DFT results

Task: estimate the PBEsol result for LaBi3In4O12 (space group Pm).
Answer: ΔE_mix vs. Pnma BiInO3 and Pnma LaInO3 1.577 meV atom⁻¹